DFT results

Calculations on ZnGaAsS (space group R3m) with HSE yield a computed band gap of 1.9 eV.